zinc blende CdTe, osmium-for-cadmium substitution (OsCd), N↑ − N↓ equivalent to 2 μB at q = 0 and 3 μB at q = -1 / DD-r2SCAN (remark: the spin is unsure; a lower electronic state was found; such barriers missed their lab check, and real ones can be far lower) / classical activation energy for electron capture at charge 0, from the CC diagram: 0.03 eV / Marcus activation energy for electron capture by the defect in charge state 0: 0.03 eV / nonradiative hole capture barrier in the Marcus approximation, charge state -1 before capture: 1.74 eV
monoclinic Ga2O3, yttrium-for-gallium substitution (YGa), neutral defect on the octahedrally coordinated Ga site / HSE06 (partly with r2SCAN force constants) + T-matrix (remark: not checked against measurements) / lowest resonant phonon-scattering frequency, sharp or broad, from the scattering phase shifts: 2.7 THz
Hf_W in a-Ni55W45, averaged over sites / PBEsol on r2SCAN geometries (remark: the same calculation in r2SCAN missed its lab check; a learned potential made the glass; only 1 site gave a value; sites were chosen for an easy hop of the host's atom) / excess activation energy of vacancy-mediated hopping over W's own (hop barrier difference less vacancy binding): -0.88 eV
polar Pca2₁ HfO2 with cation-site fractions of 6.25% Al and 3.12% Mo, fully relaxed, single Hf29Al2MoO64 SQS / hybrid DFT (HSE06) / ε_r^S (static, mean): 23.7 / ε_11^S (static, a = long axis): 18.8 / κ along b (static, fixed strain): 26.4 / static dielectric constant parallel to the polarization axis c at constant strain: 26.0